At the hybrid DFT (HSE06) level, SnNiSc (F-43m) shows an electronic density of states near the Fermi level (within about 0.2 eV) of 0.725 states/eV per atom and a mean Fermi velocity ⟨vF⟩ of 4.374 10⁵ m/s.
According to DFT (r2SCAN), ZnLiRbF6 (P312) (lattice parameters set to RbLiHgF6 values) (remark: doubtful: two programs disagree under PBEsol) has an electronic density of states near the Fermi level (within about 0.2 eV) of 1.210 states/eV per atom.
According to DFT (r2SCAN), Pt2Zr3Hf (P4mm) has an electronic density of states near the Fermi level (within about 0.2 eV) of 0.515 states/eV per atom.
At the optPBE-vdW level, Sn2Au2Sr (I4/mmm) (lattice parameters set to SrAu2Al2 values) shows an electronic density of states near the Fermi level (within about 0.2 eV) of 0.385 states/eV per atom.
According to HSE03+SOC, La2OCl (R-3m) has an electronic density of states near the Fermi level (within about 0.2 eV) of 0.578 states/eV per atom and a mean Fermi velocity ⟨vF⟩ of 4.721 10⁵ m/s.
At the DFT (PBEsol) level, NiLa2Ba (R3m) shows an electronic density of states near the Fermi level (within about 0.2 eV) of 1.376 states/eV per atom and a mean Fermi velocity ⟨vF⟩ of 1.783 10⁵ m/s.
According to PBEsol+D3(BJ), Ge7C (Amm2) ((001) biaxial strain, ε = +1.6%) has an electronic density of states near the Fermi level (within about 0.2 eV) of 0.144 states/eV per atom, a ΔE vs. the undeformed cell of 3.825 meV per atom and a direction-averaged in-plane stress σip (positive for tension) of 1.960 GPa.
At the DFT (PBEsol) level, SrAuAs (P-6m2) shows an electronic density of states near the Fermi level (within about 0.2 eV) of 0.167 states/eV per atom.
According to TM, AuMg3N (Pm-3m) has an electronic density of states near the Fermi level (within about 0.2 eV) of 0.268 states/eV per atom.
At the DFT (LDA) level, SnInAg2Ba (Imm2) shows an electronic density of states near the Fermi level (within about 0.2 eV) of 0.485 states/eV per atom.
At the LAK level, AuTaHf (P4/nmm) shows an electronic density of states near the Fermi level (within about 0.2 eV) of 0.715 states/eV per atom.
At the DFT (LDA) level, SnIn2AgAu2 (P-4m2) shows an electronic density of states near the Fermi level (within about 0.2 eV) of 0.323 states/eV per atom.
At the DFT (r2SCAN) level, CsNaHgF6 (P3m1) (remark: doubtful: the average over energy may be far from the value at the Fermi level itself, and can even change the other way) shows an electronic density of states near the Fermi level (within about 0.2 eV) of 0.910 states/eV per atom.
According to MGGAC, Ti2VIr2CuGa2 (P-4m2) has an electronic density of states near the Fermi level (within about 0.2 eV) of 0.219 states/eV per atom, a spin polarisation in the vicinity of the Fermi level of 32.10 % and a maximum site-projected spin moment of 2.109 μB.
At the SOGGA level, Ga2NbMg (P4/mmm) shows an electronic density of states near the Fermi level (within about 0.2 eV) of 0.524 states/eV per atom, a mean Fermi velocity ⟨vF⟩ of 5.430 10⁵ m/s, an isotropic shear modulus μ (Hill approximation) of 60.73 GPa, a VRH-averaged elastic modulus E of 154.7 GPa, an elastic stiffness coefficient c11 of 162.0 GPa and an elastic stiffness coefficient c12 of 78.51 GPa.
At the DFT (r2SCAN) level, Al4Ru5Ta (P4/mmm) shows an electronic density of states near the Fermi level (within about 0.2 eV) of 0.557 states/eV per atom.